Task: estimate the PBEsol result for rock-salt ScC in Fm-3m.
Answer: density of states within about 0.2 eV of the Fermi level 0.680 states/eV per atom, mean Fermi velocity 5.822 10⁵ m/s, shear modulus (Hill average) 78.72 GPa, Young's modulus (Hill average) 203.5 GPa, elastic constant C11 330.9 GPa and elastic constant C12 80.06 GPa